Computed values

With PET-OMat-S (machine-learned potential), we obtain for TiCo5S6 (P-31m) (remark: doubtful: the cell and its end members may not have kept one structure) an energy of mixing from TiS and CoS in the P63/mmc structure of 25.14 meV/atom.